DFT results

bare Ir(111) surface, ordered monolayer of the phosphonic acid C18H39O3P (R-PO(OH)2 → RPO3* + H2, R = octadecyl), grafting density 5.24 molecules/nm², 1 per simulation cell
functional: BEEF-vdW on rev-vdW-DF2 geometries
remark: not checked against measurements
WF of the uncoated surface: 5.72 eV

layered hexagonal GaN co-doped with 8.33 cat% Ca and 8.33 cat% Zr, held flat, on a wurtzite-phase (0001) template at -2% epitaxial strain, single quasirandom Ga40Ca4Zr4N48 supercell
functional: r²SCAN
remark: not checked against measurements
ΔE relative to the wurtzite film: 514.1 meV per formula unit

gallium nitride [No. 186], Cd_Ga at a c-type screw threading dislocation, screw dislocation, b = [0001], line parallel to b, lowest-energy core configuration found, 1 defect per 10.4 Å of dislocation length
functional: r²SCAN
remark: this method missed its lab check in Si
defect–dislocation interaction energy at E_F = E_g/2 above the VBM, attraction counted as positive, charge 0 at the core and -1 in bulk: 1.39 eV
E_b to the dislocation (q = +1, E_b > 0 attractive): 3.38 eV
E_b to the dislocation (q = 0, E_b > 0 attractive): 2.36 eV
E_b to the dislocation (q = -1, E_b > 0 attractive): 1.33 eV

Hf–O bond cleavage by F⁻ in the hafnium silicate cluster model Hf(OSiH3)2(OH)-OSiH3 in aqueous solution, explicit solvation by 3 further H2O, 1 mol dm⁻³ etchant, mechanism in which the metal first coordinates the new ligand
functional: ωB97M-V/C-PCM//B3LYP-D4
remark: this method missed its lab check; the metal has fewer neighbors than in many solids, so may react far more easily than its film; the metal may hold too few waters; ωB97M-V's barriers on metals are below measured ones; forms with a further bridge, which can be much lower, were left out
Δ‡G at 25 °C (greatest increase from the reactants or any preceding local minimum): 76.6 kJ/mol
log10 of the Eyring rate constant per bond (s⁻¹) at 25 °C and 1 M etchant: -0.6

Si–N bond cleavage in Si(NHSiH3)(NH2)2-NHSiH3 (a silicon nitride cluster model) by OH⁻ with N(CH3)4⁺ in aqueous solution, 3 more waters included explicitly, 1 mol dm⁻³ etchant with its components already associated, proceeds associatively
functional: ωB97M-V/SMD//B3LYP-D4
remark: this method missed its lab check
ΔE(TS3, Si–N cleavage) relative to isolated reactants: -27.1 kJ/mol
relative electronic energy of the product complex (separated reactants set to zero): -103.5 kJ/mol

antipolar orthorhombic (Pbca) HfO2 with Ce on 12.5% of the cation sites, clamped to the polar phase's (111) plane at +2% biaxial strain, in its own lowest orientation, one quasi-random Hf28Ce4O64 cell
functional: r²SCAN
remark: not checked against measurements
energy difference from the polar Pca2_1 film, E − E_film(Pca2_1): 6.5 meV per formula unit

amorphous oxide with a metal composition of In:Ga:Zn = 2:1:2, O atom (bonded to 1 In, 1 Ga and 1 Zn; to 1 In, 1 Ga and 2 Zn without the defect; 2.80 Å from the defect) at interstitial H (charge +1; as a hydroxyl; nearest metals Ga at 2.4 Å, Zn at 2.4 Å, Ga at 2.9 Å, Zn at 3.0 Å and In at 3.3 Å)
functional: r²SCAN
remark: such values missed their lab check; a learned potential made the glass; the sign means little, as η is near 1
NQCC C_Q for ¹⁷O: 4.56 MHz
asymmetry parameter of the nuclear quadrupole interaction: 0.94

rutile TiO2 [P42/mnm], Ru on Ti's site, net spin 2 μB at charge 0 and 1 μB at charge -1
functional: DD-r2SCAN + one-dimensional multiphonon theory with HSE06 coupling
remark: depends on the cell's size; from an extrapolated curve; such values missed their lab check badly, and real capture can be far faster
direct non-radiative multiphonon capture cross-section for electrons at 300 K, defect initially in charge state 0: 2.7e-17 cm²

a-Ga2O3, Ga atom (bonded to 5 O; 3.73 Å from the defect) at an O vacancy (charge 0; the missing O was bonded to 3 Ga; nearest metals Ga at 1.6 Å, Ga at 1.7 Å, Ga at 1.8 Å, Ga at 3.2 Å and Ga at 3.4 Å)
functional: r²SCAN
remark: not checked against measurements; a learned potential made the glass; with the core hole its sign may differ
initial-state contribution to the Ga 1s binding energy shift from the average over Ga atoms in the defect-free film: -0.06 eV
Ga 1s binding energy shift in the initial-state approximation, relative to the same atom without the defect: -0.04 eV

bilayer of α-In2Se3-type Ga2Te3 (fourfold side down) on α-In2Se3-type Ga2Te3 (fourfold side up) in AcBbA CbBaC stacking, stacking listed bottom to top, anions in uppercase
functional: optB86b-vdW
remark: not checked against measurements; rough, as the gap is nearly or fully closed; a layer's own planes slip at some shifts, so it may keep its form only by symmetry
interlayer shear phonon frequency with the layers treated as rigid: 12.6 cm⁻¹
interlayer breathing mode frequency in the rigid-layer approximation: 18.5 cm⁻¹

lone Mn adatom at a step of Ta(110) whose edge runs along a close-packed row
functional: transition-state theory on RPBE with PBEsol's prefactor
remark: the same calculation in r2SCAN+rVV10 missed its lab check on barriers; functionals disagree on its spin
step-down hop rate per path at 25 °C: 0.040 s⁻¹
step-down hop rate per path at 100 °C: 24 s⁻¹
step-down hop rate per path at 250 °C: 35000 s⁻¹
step-down hop rate per path at 400 °C: 2e+06 s⁻¹

Ta substituting for Al at the coincidence interface of NiAl(110) with O-terminated α-quartz SiO2(0001), most stable site, one solute atom per 1.74 nm², matched at 15:8 surface cells, rotated by 30°, SiO2 strained by 2.9% and 0.8%
functional: r²SCAN
remark: an idealized interface, with no sites tried inside the SiO2; the partner has distorted
nearest O neighbour distance from the Ta solute: 2.03 Å
nearest Ni neighbour distance from the Ta solute: 2.47 Å
Bader charge of the tantalum solute: 1.68 e
Hirshfeld magnetic moment on the Ta solute atom: 0.00 Bohr magnetons
Voronoi volume V_V of solute Ta: 13.8 Å3

cubic gallium arsenide, Sb-for-Ga substitution, total spin moment of 1 μB in the +1 charge state and 0 μB in the 0 charge state
functional: HSE
remark: such energies were too low in their lab check
vertical emission energy for radiative electron capture at charge state +1: 0.10 eV
vertical photoionisation energy for electron release from charge state 0: 0.42 eV
vertical emission energy for radiative capture of a hole by the defect in charge state 0: 0.93 eV
vertical optical transition energy for hole ionization at q = +1: 1.25 eV

N vacancy near the interface of Si3N4 on the polar faces of GaN, 1.4 Å from the N-face GaN (000-1) interface (interface 2) into the amorphous Si3N4
functional: r²SCAN
remark: one site in one model; a metastable level in HSE06; the same calculation in HSE06 missed its lab check
ε(0/-1) − E_VBM, GaN: 1.63 eV

polar orthorhombic (Pca21) Hf0.5Zr0.5O2 with uncompensated vacancies on 1.56% of the O sites, clamped to the polar phase's (111) plane at +2% biaxial strain, in its own lowest orientation, one quasi-random Hf16Zr16O63 cell
functional: r2SCAN+rVV10
remark: not checked against measurements
energy difference from the polar Pca2_1 film, E − E_film(Pca2_1): 0.0 meV per formula unit

the reactant complex of the gas-phase protolysis Ga(CH3)3 + CH3SH → Ga(CH3S)(CH3)2 + CH4, singlet
functional: ωB97M-V//ωB97X-D3(BJ)
remark: not checked against measurements
H − H(separated reactants) at 298 K: -42.4 kJ/mol